Simulation summary

With PBEsol, we obtain for ordered PbS₀.₅Se₀.₅ in P4/mmm, No. 123 an energy relative to the C2/m structure of 6.48 meV/atom.
With PET-OMat-S+D3(BJ) (machine-learned potential), we obtain for ordered Ga₀.₅Al₀.₅N in P3m1, No. 156 an energy relative to the C2/m structure of -177.9 meV/atom.
With WC, we obtain for α-Al₂O₃ in R-3c, No. 167 (remark: doubtful: it includes the strain energy of another functional's geometry) an energy relative to the C2/m structure of -34.29 meV/atom.
Calculations on orthorhombic CdSnO₃ with PBEsol yield an energy relative to the C2/m structure of -83.83 meV/atom.
With MACE-MPA-0+D3(BJ) (machine-learned potential), we obtain for ordered Hf₀.₅Zr₀.₅O₂ in P2₁/c, No. 14 an energy relative to the C2/m structure of -6.15 meV/atom.
Calculations on BiFeO₃ in R3m, No. 160 with PET-OMat-S (machine-learned potential) yield an energy relative to the C2/m structure of 17.92 meV/atom.
Calculations on WP2 in Pa-3 with PET-OMAD-S (machine-learned potential) yield an energy relative to the C2/m structure of 846.3 meV/atom.
With MACE-MPA-0+D3(BJ) (machine-learned potential), we obtain for TiO₂ in Pnma, No. 62 an energy relative to the C2/m structure of 67.47 meV/atom.